Computed values

Formula; Space group; Method; Remark; ΔE_mix vs. Fm-3m CsTlCl3 and Fm-3m RbTlCl3 [meV per atom]
CsRbTl2Cl6; F-43m; PBEsol; doubtful: the cell and its end members may not have kept one structure; 0.072